Simulation summary

compound  symmetry  case  method  remark  result  experiment
L21 Co2FeSi  -  -  HSE06  -  calculated band gap 0.0 eV  -
VTa4  R-3m  -  HSE06  doubtful: it includes the strain energy of another functional's geometry  formation energy 0.0 eV per atom  -
TiFeNiSi2  I-4m2  -  r2SCAN  -  formation energy -0.5 eV per atom  -
TiCoAl5  P4/mmm  -  HSE06  -  formation energy -0.4 eV per atom  -
Hf2TiZr6Ag3  Cmmm  -  PBEsol  -  volume 20 Å³ per atom  -
1T-HfSe2  P-3m1  at 3 GPa  r2SCAN+D3(BJ)  -  lattice constant a 3.692 Å; lattice constant c 5.923 Å; density 7.988 g/cm³; mean distance to the nearest neighbour 2.642 Å; shortest distance from Se to its first shell of neighbours 2.642 Å; longest distance from Se to its first shell of neighbours 2.642 Å  HfSe2 (P-3m1) at ambient pressure: a = 3.75, c = 6.16 Å (X-ray diffraction), density 7.46 g/cm³
Ga2AlIn2N5  R3m  -  PET-OMat-S (machine-learned potential)  without LO-TO splitting  highest zone-center phonon frequency 753 cm⁻¹  -
La2AuSi  Amm2  -  PBEsol  -  lowest optical phonon at the zone centre (negative if imaginary) 77.23 cm⁻¹; electron-phonon coupling constant λ 0.856; electrons' mean free path at 300 K 1.989 nm  -
HfTiWN3  I4mm  -  sX-LDA  doubtful  density of states within about 0.2 eV of the Fermi level 0.231 states/eV per atom  -
Zr2SiAsTe2  P-4m2  -  r2SCAN+D3(BJ)  -  volume 23 Å³ per atom  -
MgHg4STe4  I-4m2  under 4.5 GPa  HISS+SOC  -  volume 30 Å³ per atom  -
GeBi2SeTe3  R3m  -  GFN1-xTB (tight binding)  -  lowest optical phonon at the zone centre (negative if imaginary) 36.93 cm⁻¹  -